| crystal | symmetry | theory | remark | average electron effective mass [m0] |
|---|---|---|---|---|
| ZrCl<sub>4</sub> | P2/c | GLLB-SC | doubtful | 2.87 |